First-principles data

1. CaNi9Zn2 (P4/mbm, tetragonal): r2SCAN magnitude of the Zn quadrupole coupling constant 3.43 MHz, highest ν_NQR(Zn) 0.939 MHz
2. La2SbTe (R-3m): r2SCAN+rVV10 magnitude of the Sb quadrupole coupling constant 19.8 MHz, highest ν_NQR(Sb) 5.95 MHz, EFG Vzz (Te) -1.67 ×10²¹ V/m², ηQ(Te) 0.00
3. Mg14ZnCoO16 (Pmmm): r2SCAN+U magnitude of the Co quadrupole coupling constant 109 MHz, highest ν_NQR(Co) 23.3 MHz
4. BaNi5Ge2 (Immm, orthorhombic): r2SCAN magnitude of the Ge quadrupole coupling constant 18.0 MHz, highest ν_NQR(Ge) 2.95 MHz
5. SrZnPuO5 (C2/c, monoclinic): r2SCAN+U magnitude of the Zn quadrupole coupling constant 14.6 MHz, highest ν_NQR(Zn) 4.10 MHz
6. Hf6AlN (R-3, rhombohedral): r2SCAN magnitude of the Al quadrupole coupling constant 3.03 MHz, highest ν_NQR(Al) 0.909 MHz, EFG Vzz (N) 0.71 ×10²¹ V/m², ηQ(N) 0.00, magnitude of the N quadrupole coupling constant 0.349 MHz, highest ν_NQR(N) 0.262 MHz
7. Cs2LuScS4 (P-3m1, trigonal): r2SCAN+rVV10 magnitude of the Lu quadrupole coupling constant 271 MHz, highest ν_NQR(Lu) 58.1 MHz, EFG Vzz (Sc) 1.02 ×10²¹ V/m², ηQ(Sc) 0.00, magnitude of the Sc quadrupole coupling constant 5.44 MHz, highest ν_NQR(Sc) 1.17 MHz
8. Sc2HfIr (Cmcm): r2SCAN magnitude of the Hf quadrupole coupling constant 1690 MHz, highest ν_NQR(Hf) 341 MHz
9. Ta2NiSe6 (C2/m): r2SCAN+rVV10 magnitude of the Ta quadrupole coupling constant 698 MHz, highest ν_NQR(Ta) 137 MHz
10. Sc2ZrN3 (P-3m1, trigonal): r2SCAN magnitude of the Zr quadrupole coupling constant 3.24 MHz, highest ν_NQR(Zr) 0.973 MHz
11. NaLiPuCl5 (C2/c, monoclinic): r2SCAN+U magnitude of the Li quadrupole coupling constant 0.025 MHz, highest ν_NQR(Li) 0.014 MHz
12. Na4ThW4O16 (I41/a): r2SCAN magnitude of the Th quadrupole coupling constant 1503 MHz, highest ν_NQR(Th) 451 MHz, EFG Vzz (W) 7.94 ×10²¹ V/m², ηQ(W) 0.74
13. SrCu(SeO4)2 (P-1): r2SCAN+U magnitude of the Cu quadrupole coupling constant 123 MHz, highest ν_NQR(Cu) 61.4 MHz, EFG Vzz (Se) 2.38 ×10²¹ V/m², ηQ(Se) 0.89
14. Nb4GeB (P4/mcc, tetragonal): r2SCAN magnitude of the Ge quadrupole coupling constant 59.0 MHz, highest ν_NQR(Ge) 9.84 MHz, EFG Vzz (B) 1.24 ×10²¹ V/m², ηQ(B) 0.00, magnitude of the B quadrupole coupling constant 1.22 MHz, highest ν_NQR(B) 0.608 MHz
15. KLiHgBr4 (P21/m, monoclinic): r2SCAN+rVV10 magnitude of the Li quadrupole coupling constant 0.024 MHz, highest ν_NQR(Li) 0.012 MHz
16. NpMoO4(OH)2 (P-1, triclinic): r2SCAN+U magnitude of the H quadrupole coupling constant 0.272 MHz, highest ν_NQR(H) 0.209 MHz
17. ZnInGa6 (Pmm2, orthorhombic): r2SCAN magnitude of the In quadrupole coupling constant 84.3 MHz, highest ν_NQR(In) 14.0 MHz
18. ZrRu3Ga2 (P4/mmm, tetragonal): r2SCAN magnitude of the Ga quadrupole coupling constant 7.14 MHz, highest ν_NQR(Ga) 3.57 MHz
19. LuCd2SbO6 (R3): r2SCAN magnitude of the Sb quadrupole coupling constant 3.37 MHz, highest ν_NQR(Sb) 1.01 MHz
20. ScZnAl2 (Cmcm, orthorhombic): r2SCAN magnitude of the Zn quadrupole coupling constant 4.89 MHz, highest ν_NQR(Zn) 1.30 MHz, EFG Vzz (Al) -1.25 ×10²¹ V/m², ηQ(Al) 0.81, magnitude of the Al quadrupole coupling constant 4.43 MHz, highest ν_NQR(Al) 1.21 MHz
21. Ti2AlB2 (Cmmm, orthorhombic): r2SCAN magnitude of the Al quadrupole coupling constant 2.02 MHz, highest ν_NQR(Al) 0.537 MHz, EFG Vzz (B) 0.44 ×10²¹ V/m², ηQ(B) 0.16, magnitude of the B quadrupole coupling constant 0.433 MHz, highest ν_NQR(B) 0.217 MHz
22. RbK2MgBr5 (Immm, orthorhombic): r2SCAN+rVV10 magnitude of the K quadrupole coupling constant 1.53 MHz, highest ν_NQR(K) 0.776 MHz, EFG Vzz (Mg) 0.153 ×10²¹ V/m², ηQ(Mg) 0.89, magnitude of the Mg quadrupole coupling constant 0.736 MHz, highest ν_NQR(Mg) 0.198 MHz
23. C6H12CaMnO12 (C2/c, monoclinic): r2SCAN+U+rVV10 magnitude of the Mn quadrupole coupling constant 23.2 MHz, highest ν_NQR(Mn) 6.29 MHz
24. BaAu2Ge2 (I4/mmm, tetragonal): r2SCAN magnitude of the Ge quadrupole coupling constant 42.7 MHz, highest ν_NQR(Ge) 7.11 MHz
25. Ba2Re6S11 (R-3c, rhombohedral): r2SCAN magnitude of the Re quadrupole coupling constant 454 MHz, highest ν_NQR(Re) 127 MHz
26. CuSb (Cmcm, orthorhombic): r2SCAN magnitude of the Sb quadrupole coupling constant 325 MHz, highest ν_NQR(Sb) 97.5 MHz
27. Ba2MgPt3Sn4 (P-4m2): r2SCAN magnitude of the Mg quadrupole coupling constant 2.62 MHz, highest ν_NQR(Mg) 0.785 MHz
28. Mg2(BO3)F (R-3c, rhombohedral): r2SCAN magnitude of the B quadrupole coupling constant 2.64 MHz, highest ν_NQR(B) 1.32 MHz, EFG Vzz (O) 5.86 ×10²¹ V/m², ηQ(O) 0.82, magnitude of the O quadrupole coupling constant 3.63 MHz, highest ν_NQR(O) 0.989 MHz
29. KGdCu2F8 (I422, tetragonal): r2SCAN+U magnitude of the Gd quadrupole coupling constant 170 MHz, highest ν_NQR(Gd) 85.2 MHz, EFG Vzz (Cu) -16.0 ×10²¹ V/m², ηQ(Cu) 0.05, magnitude of the Cu quadrupole coupling constant 85.2 MHz, highest ν_NQR(Cu) 42.6 MHz
30. CsBiCl14 (P1): r2SCAN+rVV10 magnitude of the Bi quadrupole coupling constant 269 MHz, highest ν_NQR(Bi) 42.7 MHz
31. LiVO(CO3) (P21/c): r2SCAN+U magnitude of the V quadrupole coupling constant 9.22 MHz, highest ν_NQR(V) 1.94 MHz, EFG Vzz (C) 2.89 ×10²¹ V/m², ηQ(C) 0.57
32. Cs2H2Te (C2/c): r2SCAN+rVV10 magnitude of the H quadrupole coupling constant 0.214 MHz, highest ν_NQR(H) 0.161 MHz, EFG Vzz (Te) -0.75 ×10²¹ V/m², ηQ(Te) 0.23